First-principles data

| Formula | Symmetry | System | Theory | Remark | Result |
|---|---|---|---|---|---|
| GaSbSeTe2 | - | sheet | DFT (PBE) | doubtful | ionization potential 5.3 eV |
| Li3VO4 | Pmn21 | - | DFT (PBE) | - | lowest optical phonon at the zone centre (negative if imaginary) 142.4 cm⁻¹; mean electronic relative permittivity 3.179; long-wavelength refractive index (mean over directions) 1.783 |
| AuCoC4 | R-3m | keeping the CoNiC4 lattice | DFT (PBEsol) | - | density of states within about 0.2 eV of the Fermi level 0.249 states/eV per atom |
| TaBiSr2O6 | P4/mmm | - | MACE-MPA-0 (machine-learned potential) | without LO-TO splitting | top optical phonon 751 cm⁻¹ |